First-principles data

r²SCAN run on monoclinic Ni6 Rh1 Zn2 in No. 12 finished: 3d orbital population per Ni atom (occupied states) = 8.9, occupied Ni 3d band center relative to the Fermi level = -2.02 eV, 4d orbital population per Rh atom (occupied states) = 8.6, occupied Rh 4d band center relative to the Fermi level = -2.81 eV, 3d orbital population per Zn atom (occupied states) = 10, occupied Zn 3d band center relative to the Fermi level = -7.36 eV
r2SCAN+rVV10 run on rhombohedral Be2 Cl8 Cs1 Np1 in No. 148 finished: energy offset ΔE to the next same-spin valence band = 0.11 eV, energy separation between the spin-up and spin-down valence-band maxima = 1.53 eV